Simulation summary

W2NaRb3O8 in P-3m1, No. 164 by r2SCAN shifted to the HSE06 gap -> long-wavelength refractive index 1.73, high-frequency dielectric constant 2.98, index of refraction n for 589 nm light 1.75, zero-frequency electronic birefringence Δn(0) 0.032, birefringence (λ = 589 nm) 0.034, Abbe's number 43